* Sn2Ge3C (space group No. 8): PET-MAD-S 1.6 (machine-learned potential) arithmetic mean of the Voigt and Reuss shear moduli 37.40 GPa, VRH-averaged elastic modulus E 94.63 GPa, Poisson's ratio ν_H in the Hill approximation 0.265, longitudinal wave velocity of the polycrystalline aggregate 4.472 km/s, polycrystalline transverse sound velocity 2.527 km/s, Debye temperature Θ_D from the average sound velocity 298.3 K
* zirconium tin selenide (ZrSnSe4) (space group No. 36), atomically thin sheet, 3 layers: LDA CBM effective mass 0.45 mₑ